Simulation summary

GGA-PBEsol predicts that LiAuRe2O8 (I-4) has a D_calc of 7.409 g/cm³, a mean nearest-neighbor separation of 1.843 Å, an a of 5.404 Å, a c-axis lattice parameter of 10.81 Å and an average Li-site bond length (4 nearest neighbors) of 2.312 Å.
GGA-PBEsol gives HfZr2TaO8 (C222) a D_calc of 6.720 g/cm³, a mean nearest-neighbor separation of 2.036 Å, an a of 5.662 Å, a b of 10.34 Å, a c-axis lattice parameter of 5.654 Å and an average Ta-site bond length (6 nearest neighbors) of 2.019 Å.
GGA-PBEsol predicts that HfSnO4 (Pnc2) has a D_calc of 8.332 g/cm³, a mean nearest-neighbor separation of 2.030 Å, an a of 5.207 Å, a b of 4.860 Å, a c-axis lattice parameter of 5.689 Å and an average Sn-site bond length (5 nearest neighbors) of 2.068 Å.
r²SCAN gives Zn2PBr (R-3m) a D_calc of 5.221 g/cm³, a mean nearest-neighbor separation of 2.577 Å, an a of 3.760 Å, a c-axis lattice parameter of 18.84 Å and an average P-site bond length (6 nearest neighbors) of 2.452 Å.